Within PET-OMat-S (machine-learned potential), PdSnSb (F-43m) is found to have a Voigt–Reuss–Hill shear modulus of 7.80 GPa, an aggregate Young's modulus Y (VRH) of 22.68 GPa, a single-crystal elastic constant C11 of 103.1 GPa, a single-crystal elastic constant C12 of 72.11 GPa, a single-crystal elastic constant C44 of 4.73 GPa and a polycrystalline Poisson's ratio ν (Hill average) of 0.454.
Within DFT-r2SCAN, Pt4NiAu (P4/mmm) (remark: doubtful) is found to have a formation energy per atom of -0.04 eV atom⁻¹.